1. CaF2-type cobalt disilicide, antimony at the cobalt position, 1-in-8 replacement: OFR2 (remark: doubtful: it includes the strain energy of another functional's geometry) substitution energy E_sub 4.3 eV
2. MgV4O10 (space group Amm2, no. 38), tungsten at the vanadium position (9-fold site), 1-in-12 replacement: DFT (PBEsol) substitution energy E_sub 2.0 eV
3. Cu2CdGeS3Te (space group Cm, no. 8), chlorine at the sulfur position (site 1 of 2), 1-in-12 replacement: WC (remark: doubtful: it includes the strain energy of another functional's geometry) substitution energy E_sub 0.3 eV
4. BeHgGeSe4 (space group I-4, no. 82), indium at the germanium position, 1-in-5 replacement: DFT (PBEsol) substitution energy E_sub 0.4 eV
5. La2Co3RuGe4 (space group C222, no. 21), aluminum at the cobalt position (site 2 of 3), 1-in-9 replacement: PET-OMat-S (machine-learned potential) substitution energy E_sub 0.2 eV
6. α-TiAu, rhenium at the titanium position, 1-in-16 replacement: DFT (PBEsol) substitution energy E_sub 1.6 eV
7. WC-type ruthenium monoboride, silver at the ruthenium position, 1-in-18 replacement: HSE06 hybrid DFT (remark: doubtful: it includes the strain energy of another functional's geometry) substitution energy E_sub 4.2 eV
8. Cu3Au-type VIr3, tungsten at the vanadium position, 1-in-8 replacement: HSE06 hybrid DFT substitution energy E_sub 0.8 eV
9. Ga4N3As (space group Cm), Mg substituting for Ga (next to 3 N), 1 in 16: OFR2 (remark: doubtful: it includes the strain energy of another functional's geometry) substitution energy E_sub -0.6 eV
10. titanium monosulphide (space group P-6m2, no. 187), rhenium at the titanium position, 1-in-18 replacement: r²SCAN+SOC substitution energy E_sub 4.1 eV
11. A15 Nb3Si, antimony at the silicon position, 1-in-8 replacement: SevenNet-l3i5 (machine-learned potential) substitution energy E_sub 0.5 eV
12. Cd5Hg3S8 (space group P3m1, no. 156), tellurium at the sulfur position (site 3 of 8), 1-in-24 replacement: vdW-DF2 substitution energy E_sub 0.5 eV
13. Fr2ZnSe2 (space group Ibam, no. 72), mercury at the zinc position, 1-in-6 replacement: PET-MAD-S 1.6 (machine-learned potential) substitution energy E_sub 1.1 eV
14. TaWGe (space group P31m, no. 157), titanium at the tantalum position, 1-in-9 replacement: GAM (remark: doubtful: it includes the strain energy of another functional's geometry) substitution energy E_sub -0.1 eV
15. FeB4 (space group Pnnm), Cu substituting for Fe, 1 in 8: PET-OMat-S (machine-learned potential) substitution energy E_sub 3.3 eV
16. Ca2PtNiN (space group P4/mmm, no. 123), lead at the platinum position, 1-in-6 replacement: rev-vdW-DF2 (remark: doubtful: it includes the strain energy of another functional's geometry) substitution energy E_sub 1.3 eV
17. AlB2-type scandium diboride (space group P6/mmm, no. 191), magnesium at the scandium position, 1-in-8 replacement: HSE06 hybrid DFT (remark: doubtful: it includes the strain energy of another functional's geometry) substitution energy E_sub 2.4 eV
18. ZrNb2CN2 (space group P-3m1, no. 164), hafnium at the zirconium position, 1-in-4 replacement: r2SCAN meta-GGA (remark: doubtful) substitution energy E_sub 0.0 eV
19. TiPd (space group P4/mmm), In substituting for Pd, 1 in 16: r²SCAN+rVV10 substitution energy E_sub 0.8 eV
20. A15 Cr3Ge, silicon at the germanium position, 1-in-8 replacement: DFT (PBEsol) substitution energy E_sub -0.9 eV
21. Hf3Ta2NbC6 (space group P3m1, no. 156), scandium at the hafnium position (site 2 of 3), 1-in-9 replacement: r²SCAN+SOC substitution energy E_sub 0.5 eV
22. Magnéli phase Ti8O15, fluorine at the oxygen position (site 14 of 15), 1-in-30 replacement: DFT (PBEsol) (remark: doubtful) substitution energy E_sub 0.1 eV
23. TiPt2S5Se (space group P3m1, no. 156), iodine at the selenium position, 1-in-4 replacement: mBEEF (remark: doubtful: it includes the strain energy of another functional's geometry) substitution energy E_sub 0.3 eV
24. rocksalt hafnium(IV) carbide (space group Fm-3m, no. 225), lithium at the hafnium position, 1-in-16 replacement: DFT (PBEsol) substitution energy E_sub 6.1 eV
25. Sr2CdO3 (space group Imm2, no. 44), zinc at the cadmium position, 1-in-5 replacement: optB88-vdW (remark: doubtful: it includes the strain energy of another functional's geometry) substitution energy E_sub 0.0 eV
26. Ca4N2ClI (space group R-3m, no. 166), oxygen at the nitrogen position, 1-in-8 replacement: r2SCAN meta-GGA substitution energy E_sub -2.3 eV
27. SrMn2Sb2 (space group P-3m1, no. 164), germanium at the antimony position, 1-in-12 replacement: r2SCAN meta-GGA substitution energy E_sub 1.0 eV
28. Y4O (space group Pm-3m, no. 221), fluorine at the oxygen position, 1-in-8 replacement: r2SCAN meta-GGA substitution energy E_sub 0.5 eV
29. U3Fe2Si7 (space group P2/m), La substituting for U (next to 2 Fe and 12 Si), 1 in 6: DFT (PBEsol) substitution energy E_sub 0.5 eV
30. tetradymite-type Bi2Se2Te, bromine at the selenium position, 1-in-14 replacement: PET-MAD-S 1.6 (machine-learned potential) (remark: doubtful: it includes the strain energy of another functional's geometry) substitution energy E_sub -0.5 eV
31. K2ZnF4 (space group I4/mmm), S substituting for F (6-fold site), 1 in 20: r2SCAN meta-GGA substitution energy E_sub 5.9 eV
32. FeSi2 (space group P4/mmm), Sc substituting for Fe, 1 in 8: DFT (PBEsol) substitution energy E_sub 2.9 eV